First-principles data

ordered PbS₀.₅Se₀.₅ in P4/mmm, tetragonal by GGA-PBEsol -> VRH shear modulus G 30.80 GPa, VRH Young's modulus 77.98 GPa, C11 96.65 GPa, C12 59.39 GPa, C13 11.77 GPa, C33 140.4 GPa
Ga₂AlInS₆ in Cm, monoclinic by MACE-MPA-0 (machine-learned potential) -> VRH shear modulus G 27.04 GPa, VRH Young's modulus 70.37 GPa, VRH Poisson's ratio 0.301, polycrystalline longitudinal sound velocity 5.024 km/s, polycrystalline transverse sound velocity 2.680 km/s, Debye temperature (elastic) 323.6 K
WHfB in P3m1, trigonal by PET-OMat-S (machine-learned potential) -> VRH shear modulus G 76.54 GPa, VRH Young's modulus 201.9 GPa, C11 331.9 GPa, C12 109.5 GPa, C13 116.4 GPa, C33 327.7 GPa
ZnAgMn₂ in P4/mmm, tetragonal by PET-OMat-S (machine-learned potential) (remark: not the ground state) -> VRH shear modulus G 40.90 GPa, VRH Young's modulus 105.8 GPa, C11 132.6 GPa, C12 45.62 GPa, C13 75.43 GPa, C33 113.1 GPa